Computed values

β-trisilicon tetranitride [P6$_3$/m], B at the Si position (B$_\text{Si}$), neutral charge state, 1 unpaired electron, defect concentration 1 × 10²⁰ cm⁻³; HSE06 (partly with r2SCAN force constants) + T-matrix and Boltzmann transport (remark: the same calculation in r2SCAN missed its lab check; leaves out scattering by the defect's spin or reorientation; this method makes the pure crystal's conductivity far too high); average inverse relaxation time for phonon-defect scattering at 2 THz (mass term only) 0.046 ns⁻¹; average inverse relaxation time for phonon-defect scattering at 3 THz (mass term only) 0.30 ns⁻¹; average inverse relaxation time for phonon-defect scattering at 4 THz (mass term only) 0.72 ns⁻¹; average inverse relaxation time for phonon-defect scattering at 6 THz (mass term only) 3.9 ns⁻¹; average inverse relaxation time for phonon-defect scattering at 8 THz (mass term only) 13 ns⁻¹; average inverse relaxation time for phonon-defect scattering at 12 THz (mass term only) 22 ns⁻¹
zinc-blende ZnSe [F-43m], Sb at the Se position (Sb$_\text{Se}$), defect charge -1, concentration 1e20 cm⁻³, carrier-phonon scattering not included; PBEsol (partly with r2SCAN force constants) + T-matrix and Boltzmann transport (remark: the same calculation in r2SCAN missed its lab check on dopants that give free carriers; the change in the bonds probably reaches beyond the atoms calculated); average inverse relaxation time for phonon-defect scattering at 0.5 THz (mass term only) 0.0087 ns⁻¹; average inverse relaxation time for phonon-defect scattering at 1 THz (mass term only) 0.21 ns⁻¹; average inverse relaxation time for phonon-defect scattering at 1.5 THz (mass term only) 2.8 ns⁻¹; average inverse relaxation time for phonon-defect scattering at 2 THz (mass term only) 5.8 ns⁻¹; average inverse relaxation time for phonon-defect scattering at 3 THz (mass term only) 2.1 ns⁻¹
bixbyite indium sesquioxide [Ia-3], Sc at the In position (Sc$_\text{In}$), In(C2) site, q = +2, without phonon-carrier scattering, n$_{def}$ = 1e20 cm⁻³; HSE06 (partly with r2SCAN force constants) + T-matrix and Boltzmann transport (remark: the same calculation in r2SCAN missed its lab check on dopants that give free carriers); average inverse relaxation time for phonon-defect scattering at 0.5 THz (mass term only) 0.0053 ns⁻¹; average inverse relaxation time for phonon-defect scattering at 1 THz (mass term only) 0.081 ns⁻¹; average inverse relaxation time for phonon-defect scattering at 1.5 THz (mass term only) 0.40 ns⁻¹; average inverse relaxation time for phonon-defect scattering at 2 THz (mass term only) 1.2 ns⁻¹; average inverse relaxation time for phonon-defect scattering at 3 THz (mass term only) 6.6 ns⁻¹; average inverse relaxation time for phonon-defect scattering at 4 THz (mass term only) 26 ns⁻¹